First-principles data

α-diarsenic tritelluride (space group C2/m), S on the Te site, on the 4i site with 3 As neighbours at a mean 2.82 Å / HSE (remark: this charge state isn't settled) / distance from the S atom to its nearest neighbour, As (charge 0): 2.18 Å / displacement of the S atom from the lattice site (charge 0): 0.41 Å / distance from the S atom to its nearest neighbour, As (charge -2): 2.30 Å / displacement of the S atom from the lattice site (charge -2): 0.40 Å